First-principles data

crystal & space group & functional & remark & energy of mixing from Pb2SnS2Se and Pb2SnS2Te in the Imm2 structure [meV/atom] \\
\hline
Pb$_{4}$Sn$_{2}$S$_{4}$TeSe & C2, #5 & revPBE & doubtful: it includes the strain energy of another functional's geometry & 1.228 \\